{"formula": "V₆GeSi(210) surface", "sg": "Pm3̄", "xc": "DFT-r2SCAN", "E_vac − EF [eV]": 4.35}